{"compound": "baddeleyite-type HfO2", "system": "Ca_Hf-Cu_i, charge -1, atom: Ca with 7 O at 2.27 to 2.37 Å and 1 Cu at 2.68 Å, part of the defect", "method": "PBEsol ΔSCF on r2SCAN geometries", "remark": "such values missed their lab check, which had only other elements", "core-level Ca 2p binding-energy shift (relative to Ca on Hf's site at charge -2) [eV]": 0.18}
{"compound": "beta-Ga2O3", "system": "Ca_Ga-Ga_i, charge 0, on the Ga site with 6 O at 1.94 to 2.07 Å, atom: Ca with 6 O at 2.17 to 2.32 Å, part of the defect", "method": "PBEsol ΔSCF on r2SCAN geometries", "remark": "such values missed their lab check, which had only other elements", "core-level Ca 2p binding-energy shift (relative to Ca on Ga's site at charge -1) [eV]": 0.57}